Calculated properties

Cp ligand loss from Hf(N(CH3)2)(Cp)* to give Hf(N(CH3)2)* and adsorbed Cp on Hf/N-terminated HfN(100); r2SCAN+rVV10//rev-vdW-DF2 (remark: the same calculation in rev-vdW-DF2 missed its lab check; close to its periodic image, so may depend on the cell's size); forward barrier Ea,fwd, referenced to the adsorbed reactant 2.04 eV